First-principles data

TM gives LaTaN2O [Pbcm] a hole mass (harmonic mean over directions) of 2.777 m_e.